compound	symmetry	case	functional	remark	Φ [eV]
Pd2Al3	P-3m1	freestanding 1.17-nm-thick (10-10)-oriented thin film, 10-layer slab, Al-terminated on both sides	r2SCAN	this method missed its lab check on elements' work functions	4.05